Simulation summary

Al(hfac)(CH3)2 adsorbed on Rh(100), hfac: hexafluoroacetylacetonate | r²SCAN+rVV10//rev-vdW-DF2 (remark: the same calculation in rev-vdW-DF2 missed its lab check) | energy of adsorption (negative = exothermic): -3.62 eV | formation energy E_f with respect to solid aluminum and gaseous CH4, H2O, HF and H2: 6.35 eV
the gas-phase protolysis WOF3I + HI → WOF2I2 + HF | CCSD(T)//ωB97X-D3(BJ) (remark: the same calculation in ωB97M-V missed its lab check on transition metals' reaction enthalpies) | enthalpy change of the reaction at 298 K: 20.8 kJ/mol